Calculated properties

Compound  Space group  Method  Remark  Result
triclinic CsSeS  No. 2  r²SCAN + SOC  -  spin-splitting energy ΔE (VB) 0.00 meV; k-linear spin-splitting coefficient of the valence band 0.00 eV Å; SOC-induced conduction-band spin splitting 0.00 meV; spin-splitting strength α in the conduction band 0.00 eV Å
rhombohedral Ni5P6TeO24  No. 146  r²SCAN+U shifted to the HSE06 gap  -  n_⊥c (λ = 589 nm) 1.49; index of refraction along c at a wavelength of 589 nm 1.55
monoclinic BaMnSe3  No. 15  r²SCAN+rVV10  -  formation energy -1.4 eV/atom
hexagonal TlTaSi3O9  No. 188  r²SCAN shifted to the HSE06 gap  -  n_⊥c (λ = 589 nm) 1.79; index of refraction along c at a wavelength of 589 nm 1.80
monoclinic La2CoHfO6  No. 14  r²SCAN+U  -  stiffness matrix element C46 4.3 GPa
trigonal MgMnTeO6  No. 149  r²SCAN+U  -  CBM effective mass 2.70 m_0
tetragonal Mn3Ni12Sb  No. 123  r2SCAN  -  resistivity–mean free path product along the worst axis 18.0 ×10⁻¹⁶ Ω m²; transport spin polarization 71 %
hexagonal Nb2Co3Ir3  No. 187  r2SCAN  -  magnitude of the Co spin magnetic moment with spin-orbit coupling 1.57 Bohr magnetons
triclinic CaTi2S4  No. 2  r2SCAN  -  largest spin magnetic moment in an atom-centered sphere 0.70 Bohr magnetons
orthorhombic ErSeF  No. 62  r2SCAN  4f levels left out  calculated smallest valence-to-conduction band separation at the same k-point 2.44 eV
LaNiB3O7  Cmme  r²SCAN+U  -  stiffness matrix element C44 115 GPa; stiffness matrix element C55 98.1 GPa; stiffness matrix element C66 125 GPa
monoclinic ZnVP2O7  No. 14  HSE06  -  calculated smallest valence-to-conduction band separation at the same k-point 3.37 eV